Computed values

* dissociation of gaseous Pt(CO)3(PH3) into Pt(CO)3 and PH3: CCSD(T)//ωB97X-D3(BJ) (remark: not checked against measurements) bond dissociation energy at 0 K 0.67 eV
* gas-phase dissociation BMe2(CH2SiMe3) → BMe2 + CH2SiMe3: B2GP-PLYP-D3(BJ)//ωB97X-D3(BJ) (remark: not checked against measurements) bond dissociation energy at 0 K 4.43 eV
* dissociation of the tert-butyl group from Sc(tBu)Cl2 in the gas phase, yielding ScCl2 + tBu: r²SCAN-D4//ωB97X-D3(BJ) (remark: not checked against measurements) bond dissociation energy at 0 K 2.53 eV
* the gas-phase dissociation MoCl5(py) → MoCl4(py) + Cl, py: pyridine: r²SCAN-D4//ωB97X-D3(BJ) (remark: not checked against measurements) bond dissociation energy at 0 K 2.11 eV
* gas-phase dissociation LaCl2(NEt2) → LaCl2 + NEt2: B2GP-PLYP-D3(BJ)//ωB97X-D3(BJ) (remark: not checked against measurements) bond dissociation energy at 0 K 3.77 eV
* gas-phase dissociation ZrH(iPr)3 → Zr(iPr)3 + H: r²SCAN-D4//ωB97X-D3(BJ) (remark: not checked against measurements) bond dissociation energy at 0 K 3.17 eV
* gas-phase Pd(NH2)(acac) → Pd(NH2) + acac, acac: acetylacetonato: PBE0-D3(BJ)//ωB97X-D3(BJ) (remark: not checked against measurements) bond dissociation energy at 0 K 2.88 eV
* gas-phase dissociation Co(tBu-dad)2 → Co(tBu-dad) + tBu-dad, tBu-dad: 1,4-di-tert-butyl-1,4-diazabutadiene: ωB97M-V//ωB97X-D3(BJ) (remark: not checked against measurements; spin-contaminated; a ground state's spin is unsure) bond dissociation energy at 0 K 3.41 eV
* gas-phase dissociation Y(OH)(OiPr)2 → Y(OiPr)2 + OH: PBE0-D3(BJ)//ωB97X-D3(BJ) (remark: not checked against measurements) bond dissociation energy at 0 K 5.04 eV
* gas-phase dissociation GeH3(hmds) → GeH2(hmds) + H, hmds: bis(trimethylsilyl)amido: r²SCAN-D4//ωB97X-D3(BJ) (remark: not checked against measurements) bond dissociation energy at 0 K 3.32 eV
* gas-phase dissociation BCl2(acac) → BCl(acac) + Cl, acac: acetylacetonato: CCSD(T)//ωB97X-D3(BJ) (remark: not checked against measurements) bond dissociation energy at 0 K 3.29 eV
* gas-phase dissociation NbF5(NCMe) → NbF5 + MeCN, NCMe: acetonitrile: r²SCAN-D4//ωB97X-D3(BJ) (remark: not checked against measurements) bond dissociation energy at 0 K 0.84 eV